| Crystal | Symmetry | System | Method | Remark | Result |
|---|---|---|---|---|---|
| (110)-oriented Co2HfSc surface | P4/mmm, no. 123 | film 6.6 angstroms in thickness | DFT-PBEsol | - | surface energy γ 1.96 J m-2 |
| (110)-oriented AlAuNb surface | I4mm, no. 107 | film 8.4 angstroms in thickness | PBEsol+DMFT | - | largest long-lived d-shell local moment in the paramagnetic state 0.325 Bohr magnetons; maximum instantaneous local moment of a d shell 1.824 Bohr magnetons; mass enhancement m*/m 1.190 |
| ZrPdIn2 | P4/mmm | (110) surface, 9.1 Å film | HISS | - | computed band gap 0.00 eV |
| SnGa2Mn2 | - | thin (0001)-oriented layer, slab thickness of about 15 Å, indexed in the ordered cell, Ga atoms nearest the surface replaced with Al | DFT (r2SCAN) | - | magnetic moment 1.11 μB per atom |
| (11-20)-oriented WNb2HfN4 surface | P-6m2, no. 187 | film 7.4 angstroms in thickness | DFT-PBEsol | - | density of states within about 0.2 eV of the Fermi energy 0.471 states/eV per atom |
| (11-20)-oriented Ga2Pt2Rh surface | P-3m1, no. 164 | film 8.2 angstroms in thickness | DFT (r2SCAN) | - | work function Φ 4.88 eV |
| HfPbSc2O6 | R3, no. 146 | neutral vacant oxygen site (site 2 of 2), supercell of 40 atoms | hybrid DFT (HSE06) | - | average nearest-neighbor outward relaxation at the defect site 0.114 Å; greatest distance moved by any host atom 0.379 Å |
| (110)-oriented VLiSi2O6 pyroxene surface | - | film 12.5 angstroms in thickness | DFT (r2SCAN) | - | EA 4.50 eV |
| PtSi3As2 | P1, no. 1 | gallium substituting for silicon (site 1 of 6), substitution level 1/18 | DFT-PBEsol | - | substitution energy E_sub 0.46 eV |
| AlGaMnO4 | Cmcm, no. 63 | neutral aluminum-on-gallium antisite defect, supercell of 28 atoms | TM | not the ground state | total spin moment per cell 20 Bohr magnetons; maximum local spin moment 4.515 Bohr magnetons |
| LuBiO4 | C2/c | neutral Lu vacancy, 24-atom cell, from the pure elements | DFT-PBEsol | doubtful: the cell isn't fully relaxed | E_f 14.35 eV |
| Ga7As5Sb2 | P1 | neutral Ga-on-Sb antisite (site 1 of 2), 28-atom cell, from the pure elements | hybrid DFT (HSE06) | doubtful: it includes the strain energy of another functional's geometry | E_f 1.80 eV |
| Al8Mo3 | C2/m, no. 12 | gold substituting for molybdenum (11-fold site), 16.7% Au-doped | hybrid DFT (HSE06) | - | density of states within about 0.4 eV of the Fermi energy 0.188 states/eV per atom |
| In3Sc4YN8 | C2/m, no. 12 | oxygen substituting for nitrogen (next to 2 In, 2 Sc and 2 Y), substitution level 1/16 | hybrid DFT (HSE06) | - | computed widest gap in the density of states around E_F 1.955 eV; computed energy gap between occupied and unoccupied states 0.000 eV |
| titanium disilicide (TiSi2) | P3_212, no. 153 | zinc substituting for silicon, substitution level 1/18 | SOGGA | - | density of states within about 0.4 eV of the Fermi energy 0.493 states/eV per atom |
| Al6Ga4P5Sb5 | P1, no. 1 | neutral vacant aluminum site (site 4 of 6), 40-atom supercell, referenced to the pure elements | MACE-MPA-0 (machine-learned potential) | - | E_f 1.67 eV |
| Cu2Au7 | P-31m, no. 162 | platinum substituting for gold (next to 6 Au and 6 Cu), substitution level 1/21 | PET-OMat-S (machine-learned potential) | - | substitution energy E_sub -0.11 eV |
| CaLa2Cu2O6 | I4/mmm | (101) surface, 3.7 Å film | r²SCAN+D3(BJ) | - | computed band gap 0.00 eV |
| NbTi2SnS8 | C2 | - | rVV10 | without LO-TO splitting | ω_max(Γ) 352 1/cm |
| ordered Ga0.625Al0.375Sb | Cmm2, no. 35 | neutral aluminum-on-gallium antisite defect (site 1 of 4), supercell of 32 atoms | DFT (r2SCAN) | - | average nearest-neighbor outward relaxation at the defect site 0.010 Å; greatest distance moved by any host atom 0.011 Å |
| BaRh2Zn | R-3m | - | hybrid DFT (HSE06) | - | E_form -0.41 eV/atom |
| (010)-oriented GaInPAs surface | Pmm2, no. 25 | film 6.1 angstroms in thickness | hybrid DFT (HSE06) | - | ionisation energy 5.28 eV |
| Ti3Nb3GeSi2 | P-62m | (10-10) surface, 5.9 Å film | r²SCAN+D3(BJ) | - | surface energy γ 3.13 J m-2 |
| ordered GaP0.625As0.375 | R3m, no. 160 | neutral arsenic-on-gallium antisite defect (site 2 of 8), 48-atom supercell, referenced to the pure elements | DFT (LDA) | doubtful: it includes the strain energy of another functional's geometry | E_f 2.24 eV |
| BaSb2Ga2O7 | R32, no. 155 | - | DFT (LDA) | doubtful | reciprocal of the direction-averaged inverse hole effective mass 1.404 m0 |
| MoTiW2S8 | Pmm2, no. 25 | neutral vacant sulfur site (next to 1 Mo and 2 W), 24-atom supercell, referenced to the pure elements | r²SCAN-L | doubtful: it includes the strain energy of another functional's geometry | E_f 3.26 eV |
| MgSr8Ba2 | C2/m, no. 12 | - | PET-MAD-S 1.6 (machine-learned potential) | without LO-TO splitting | ω_max(Γ) 106 1/cm |
| (110)-oriented Co2IrW surface | Cmcm, no. 63 | film 9.1 angstroms in thickness | optB88-vdW | - | density of states within about 0.2 eV of the Fermi energy 0.955 states/eV per atom; spin polarization near E_F -11.13 %; maximum local spin moment 1.026 Bohr magnetons |
| (11-20)-oriented Al2Ga2N3P surface | R3m, no. 160 | film 6.5 angstroms in thickness | PET-OMat-S (machine-learned potential) | - | surface energy γ 0.96 J m-2 |
| (100)-oriented ordered Mg0.25Zn0.75O surface | I4/mmm, no. 139 | film 8.5 angstroms in thickness | DFT-PBEsol | - | ionisation energy 4.89 eV |
| AgAuMg2 | - | thin (110)-oriented layer, thickness ≈ 9 Å, Cd substituted for the outermost Ag | HSEsol | doubtful | density of states within about 0.2 eV of the Fermi energy 0.274 states/eV per atom |
| (110)-oriented ScNaCs2H6 surface | Fm-3m, no. 225 | film 9.4 angstroms in thickness | WC | - | surface energy γ 0.33 J m-2 |